## NaCoF4 [Cmmm]
PBEsol+U results
elastic Debye temperature: 305.2 K

## Ca2ZnCdO4 [P-42m]
MACE-MPA-0 (machine-learned potential) results
elastic Debye temperature: 302.9 K

## Sn₂AsP [P4/mmm, #123]
PET-OMAD-S (machine-learned potential) results
elastic Debye temperature: 281.0 K

## Cs₅KTe₂H₂ [I4/mmm, #139]
PET-OMat-S (machine-learned potential) results
elastic Debye temperature: 143.5 K

## Li₃TlTeSe₂ [P4/mmm, #123]
PET-MAD-S 1.6 (machine-learned potential) results
elastic Debye temperature: 219.1 K

## calcium sulphite [Pnma, #62]
MACE-MPA-0 (machine-learned potential) results
elastic Debye temperature: 429.1 K

## GeSi₅ [C2/m, #12]
DFT (PBE) results
elastic Debye temperature: 551.2 K

## In₃GaP₄ [Amm2, #38]
MACE-MPA-0 (machine-learned potential) results
elastic Debye temperature: 299.5 K